{"formula": "ZrSi2C3", "sg": "Imm2", "case": "+3% strain along [010], no Poisson relaxation", "xc": "DFT (r2SCAN)", "ΔE vs. the undeformed cell [meV atom⁻¹]": 11.51, "axial stress under uniaxial loading (tensile positive) [GPa]": 9.853}
{"formula": "ordered Cd0.6Zn0.4Te", "sg": "R3m", "case": "+1.5% uniaxial strain parallel to [11-20]", "xc": "Stillinger-Weber (force field)", "ΔE vs. the undeformed cell [meV atom⁻¹]": 1.317, "axial stress under uniaxial loading (tensile positive) [GPa]": 0.890}
{"formula": "ordered In0.5Ga0.5AlO3", "sg": "R-3", "case": "-0.5% uniaxial strain parallel to [0001]", "xc": "PET-OMAD-S (machine-learned potential)", "ΔE vs. the undeformed cell [meV atom⁻¹]": 0.191, "axial stress under uniaxial loading (tensile positive) [GPa]": -1.182}
{"formula": "ordered Ge0.25Si0.75", "sg": "P-4m2", "case": "under +4.5% shear between [100] and [001]", "xc": "DFT (PBEsol)", "ΔE vs. the undeformed cell [meV atom⁻¹]": 9.297, "shearing stress [GPa]": 3.143}
{"formula": "GaTe", "sg": "R-3m", "case": "+1.5% uniaxial strain parallel to [11-20]", "xc": "r2SCAN+D3(BJ)", "ΔE vs. the undeformed cell [meV atom⁻¹]": 1.449, "axial stress under uniaxial loading (tensile positive) [GPa]": 1.002}
{"formula": "HfAuCu4", "sg": "F-43m", "case": "(001) biaxial strain, ε = +1%", "xc": "PET-OMat-S (machine-learned potential)", "ΔE vs. the undeformed cell [meV atom⁻¹]": 2.046, "mean in-plane stress σ∥ (positive = tensile) [GPa]": 2.294}
{"formula": "ordered Mg0.75Hg0.25S", "sg": "P-43m", "case": "-1.5% uniaxial strain parallel to [001]", "xc": "PET-OMAD-S (machine-learned potential)", "ΔE vs. the undeformed cell [meV atom⁻¹]": 0.400, "axial stress under uniaxial loading (tensile positive) [GPa]": -0.367}
{"formula": "wurtzite CdS", "sg": "P63mc", "case": "+1.5% uniaxial strain parallel to [1-100]", "xc": "DFT (PBEsol)", "ΔE vs. the undeformed cell [meV atom⁻¹]": 0.852, "axial stress under uniaxial loading (tensile positive) [GPa]": 0.756}